{"compound": "phosphorus at the coincidence interface joining Ru(0001) to a graphene bilayer", "system": "substituting for Ru 3.3 Å from the interface plane, one solute atom per 0.82 nm², matched at 13:16 surface cells, rotated by 13.9°, graphene strained by -1% and -1%", "method": "r²SCAN+rVV10", "remark": "not checked against measurements; an idealized interface, with no sites tried inside the graphene", "segregation energy from a substitutional site in bulk Ru (negative if bound) [eV]": -0.20}